First-principles data

Ag3B [P6_322], cell parameters taken from Pd3B by r2SCAN → computed band gap 0.00 eV
Ba2BiLaO6 [R-3] by PBEsol → static dielectric constant ε0 29.3
Cd2GaLiS4 [I-42m] by AM05 → hole conductivity effective mass (directional harmonic mean) 0.488 m_e
Be2Cd2STe3 [Pmm2] by PET-MAD-S 1.6 (machine-learned potential) → lowest Γ-point phonon frequency excluding acoustic modes (imaginary reported as negative) 30.10 cm-1, Tr(κL)/3 at room temperature 3.913 W/mK, mean phonon thermal conductivity κph at room temperature, excluding phonon-isotope scattering 4.011 W/mK
BiNaSe2 [R-3m], cell parameters taken from NaErSe2 by HSE12s → computed lowest direct bandgap 1.858 eV
Al2AsGa2N3 [Pmm2] by PBEsol → volume 13.2 Å³/atom
Ba3CoO6 [C2/m], cell parameters taken from Ba3IrO6 by optB86b-vdW → total magnetic moment per atom 0.30 μB per atom
LiNbO3-type O3TiZn, +1.5% equibiaxial strain in (0001) by PBEsol → volume 10.3 Å³/atom